1. outward diffusion of O at the TiN(100) surface, O adlayer at 5.6 at./nm² (4 at./cell), only the most weakly held atom starting below the surface, from its energetically preferred site within a depth of 2.15 Å to its preferred surface site: RPBE + harmonic transition-state theory on rescaled rev-vdW-DF2 geometries and vibrations (remark: not checked against measurements; a host atom moved far off its site; a lower route may have been missed) log₁₀(k/s⁻¹) at 200 °C 11.3, log₁₀(k/s⁻¹) at 300 °C 11.5, log₁₀(k/s⁻¹) at 400 °C 11.7
2. ordered Ga0.75Al0.25P in P-43m, substitutional C impurity at the Ga site (C_Ga), chemically ordered alloy: DD-RSH-CAM (remark: this method missed its lab check) (+1/−1) thermodynamic transition level above the valence band edge 1.64 eV, (+1/−1) thermodynamic transition level below the conduction band edge 0.74 eV